Simulation summary

Ru(0001) surface with a (2×2) overlayer of O in hcp hollows at 0.25 ML coverage, band of the antisymmetric C-H stretch of CH3 bonded to N (the higher in wavenumber of 2 such; 9 modes per cell) at the reacting site after the step Ti(NMe2)4 → Ti(NMe2)3* + NMe2*, cell area 1.0 nm² by rev-vdW-DF2 (remark: not checked against measurements; the product may have lower forms) → infrared intensity (per cell, field normal to the surface) 14 km/mol